Calculated properties

With rev-vdW-DF2, we obtain for SiH(ads) on CoSi(100), mixed Co–Si termination (simulation cell of 1.17 nm² in the surface plane) (remark: not checked against measurements; at best metastable in rev-vdW-DF2) an E_f per adsorbate at 11.1 nm⁻² (average, referenced to SiH₄(g) and H₂(g)) of -0.60 eV.